ZnHg3Te4 (R3m) was studied in revM06, where its computed smallest direct gap equals 1.636 eV.

Cs4Au3Ag (Pmm2) was studied in SCAN+rVV10, where its computed band gap equals 0.00 eV.

Within DFT-r2SCAN, Ba2ZrSnO6 (P4/mmm) is found to have a mean electron mass of 0.33 electron masses.

Within MACE-MPA-0 (machine-learned potential), C54 titanium disilicide (under biaxial strain of -2.4% in the (001) plane) is found to have an energy relative to the unstrained cell of 14.60 meV/atom and a mean in-plane stress, positive in tension of -7.507 GPa.